First-principles data

Compound & Symmetry & System & Method & Remark & Result & observed \\
\hline
orthorhombic ordered Ba$_{0.5}$Sr$_{0.5}$ZrO$_3$ & Amm2 & - & rigid-ion Morse (force field) & doubtful & atomic volume 14.6 Å³ per atom & - \\
tetragonal SrCu$_2$Sb$_2$ & P4/nmm & neutral copper on the antimony site (4-fold site), 30-atom cell & PBEsol & - & electronic density of states near the Fermi level (within about 0.4 eV) 0.280 states/eV per atom & - \\
monoclinic InGaSc$_4$N$_6$ & Cm & - & PET-OMat-S (machine-learned potential) & - & Debye temperature from elastic constants 511.1 K & - \\
tetragonal HfWO$_4$ & P4/mmm & (101) facet, 11.5 Å film & PBEsol & - & workfunction 3.81 eV & - \\
monoclinic BaSeS & Cc & (010) facet, 4.8 Å film & HSE06@PBE & - & calculated lowest direct bandgap 2.803 eV & - \\
vacancy-ordered double perovskite cesium chlorostannate & Fm$\bar{3}$m & - & LDA & - & formation energy per atom -1.76 eV/atom & - \\
Ba2Ag2PBi & P-6m2 & - & r2SCAN+D4 & doubtful & electronic density of states near the Fermi level (within about 0.4 eV) 0.086 states/eV per atom & - \\
C49-titanium disilicide & - & (001) facet, 5.3 Å film & PBEsol & - & workfunction 4.49 eV & TiSi2 (Fddd): work function 3.95 eV \\